Calculated properties

## TaCu2Zn3 in P4/mmm, neutral Zn-on-Ta antisite defect (ZnTa), 24-atom host supercell
TPSS results
electronic DOS in a window of about ±0.4 eV centered on the Fermi energy: 0.352 states/eV per atom

## W2Mo in Cmmm, neutral W vacancy (next to 4 Mo and 4 W), 24-atom cell
r2SCAN results
electronic DOS in a window of about ±0.4 eV centered on the Fermi energy: 0.557 states/eV per atom

## fluorite-type NiSi2, substitutional vanadium on the Si site, 6.25% V doping
TPSS results
electronic DOS in a window of about ±0.4 eV centered on the Fermi energy: 0.404 states/eV per atom

## Nb4Rh in R-3m
r2SCAN results
electronic DOS in a window of about ±0.4 eV centered on the Fermi energy: 0.861 states/eV per atom

## Ba4GeP in P4/mmm
AM05 results
electronic DOS in a window of about ±0.4 eV centered on the Fermi energy: 0.619 states/eV per atom

## Pt12HfIn7 in P3m1, long dopant–dopant distance
r2SCAN results
electronic DOS in a window of about ±0.4 eV centered on the Fermi energy: 0.241 states/eV per atom

## Pd2P in P31m, neutral interstitial H (H_i), 27-atom host supercell
LDA results
electronic DOS in a window of about ±0.4 eV centered on the Fermi energy: 0.469 states/eV per atom

## La2PdSi3 in P6/mmm, neutral Pd-on-La antisite (next to 12 Si), 24-atom cell
r2SCAN results
electronic DOS in a window of about ±0.4 eV centered on the Fermi energy: 0.423 states/eV per atom

## InAl5 in P4/mmm
PBEsol results
electronic DOS in a window of about ±0.4 eV centered on the Fermi energy: 0.422 states/eV per atom

## Zr4CuP in P4/mcc, neutral vacancy on the Cu sublattice (VCu), 24-atom host supercell
optB88-vdW results
electronic DOS in a window of about ±0.4 eV centered on the Fermi energy: 0.936 states/eV per atom

## cubic perovskite BaMoO3 in Pm-3m, substitutional Nb on the Ba site (NbBa), on 1 of 8 sublattice sites
OFR2 results
remark: doubtful: the cell's symmetry or starting geometry may have kept it from a lower structure
electronic DOS in a window of about ±0.4 eV centered on the Fermi energy: 0.475 states/eV per atom

## NiSn2 in Fm-3m
r2SCAN results
electronic DOS in a window of about ±0.4 eV centered on the Fermi energy: 0.425 states/eV per atom

## Ca2Ag4ZnAl3 in P-4m2, substitutional Au on the Ag site (AuAg) (site 3 of 3), on 1 of 16 sublattice sites
HSE12s results
electronic DOS in a window of about ±0.4 eV centered on the Fermi energy: 0.442 states/eV per atom

## super-Cmcm InSb, substitutional Fe on the In site (FeIn) (site 2 of 2), on 1 of 12 sublattice sites
r2SCAN results
remark: doubtful: the cells may differ in a second way, such as a distortion that only some of them made, so their differences needn't come from the stated change
electronic DOS in a window of about ±0.4 eV centered on the Fermi energy: 0.393 states/eV per atom

## VRh3 in P63/mmc
PBEsol results
electronic DOS in a window of about ±0.4 eV centered on the Fermi energy: 0.734 states/eV per atom

## NbSn3S8 in P2/m
rVV10 results
electronic DOS in a window of about ±0.4 eV centered on the Fermi energy: 0.251 states/eV per atom
VRH shear modulus G: 20.43 GPa
E_VRH: 51.59 GPa
VRH Poisson's ratio: 0.263